DFT results

Crystal  Space group  Functional  Result
Ca$_2$Zn$_3$Sn  #69  DFT (r2SCAN)  electric field gradient V$_{zz}$ at Sn 6.21 ×10²¹ V/m²; asymmetry parameter of the electric field gradient at Sn 0.07
γ-molybdenum monocarbide  #187  DFT (r2SCAN)  ω$_p$ 4.23 eV; square root of the mean-square Fermi velocity 6.10 ×10⁵ m/s; ρ$_{0λ}$ product 17.2 ×10⁻¹⁶ Ω m²; smallest intraband plasma frequency 3.90 eV; ħω_p (max) 4.39 eV; ρλ along the most favorable axis 15.9 ×10⁻¹⁶ Ω m²
Tl$_2$Ni$_3$PdSe$_6$  #164  r²SCAN shifted to the HSE06 gap  ordinary index n$_o$ at 589 nm (E ⊥ c) 3.59; c-axis refractive index at 589 nm 3.06
Gd$_2$HfO$_5$  #62  DFT (r2SCAN)  elastic constant C$_{44}$ 88.9 GPa; elastic constant C$_{55}$ 47.3 GPa; elastic constant C$_{66}$ 61.4 GPa
EuFe2P2  I4/mmm  DFT (r2SCAN)  elastic constant C$_{11}$ 169 GPa; elastic constant C$_{12}$ 33.7 GPa; elastic constant C$_{13}$ 43.9 GPa; elastic constant C$_{33}$ 75.0 GPa; elastic constant C$_{44}$ 45.8 GPa; elastic constant C$_{66}$ 70.4 GPa
Zr$_2$ON$_2$  #12  DFT (r2SCAN)  formation energy per atom -2.32 eV/atom
ordered Sr$_{4.5}$Ca$_{0.5}$Si$_3$  #87  DFT (r2SCAN)  imaginary part of the interband dielectric function at 0.5 eV 3.9; imaginary part of the interband dielectric function at 0.75 eV 6.2; imaginary part of the interband dielectric function at 1 eV 6.6; imaginary part of the interband dielectric function at 1.25 eV 7.5; imaginary part of the interband dielectric function at 1.5 eV 12; imaginary part of the interband dielectric function at 2 eV 14
CaMgBe2H8  P-3  DFT (r2SCAN)  m$_e$* (∥ ab) 0.72 m_e; effective electron mass in the c direction 2.0 m_e